bixbyite indium oxide (Ia-3), Ru<sub>In</sub> defect (site 1 of 2), 1 in every 16 substituted by r2SCAN meta-GGA (remark: doubtful: the run may have ended in a false, metastable or unconverged electronic or spin state) → total magnetization of the cell 1.074 μB, max. atomic spin moment m<sub>s</sub> 0.804 μB
FeSi-type RuGe, Mn<sub>Ru</sub> defect, 1 in every 16 substituted by SCAN+rVV10 (remark: doubtful: the moment doesn't fit the electron count, so bands are partly filled on this k-mesh) → total magnetization of the cell 4.671 μB, max. atomic spin moment m<sub>s</sub> 3.760 μB
monoclinic Ga<sub>2</sub>Al<sub>4</sub>AsSb<sub>5</sub> (C2), Va<sub>Sb</sub><sup>0</sup> defect (site 1 of 5), supercell of 36 atoms by r2SCAN+D3(BJ)-ATM (remark: doubtful: the moment doesn't fit the electron count, so bands are partly filled on this k-mesh) → total magnetization of the cell 0.833 μB, max. atomic spin moment m<sub>s</sub> 0.100 μB
orthorhombic ordered MoSe<sub>1.5</sub>Te<sub>0.5</sub> (Imm2), Bi<sub>Mo</sub> defect (site 2 of 3), x_Bi = 25% by r2SCAN+rVV10 (remark: doubtful) → total magnetization of the cell 0.906 μB, max. atomic spin moment m<sub>s</sub> 0.701 μB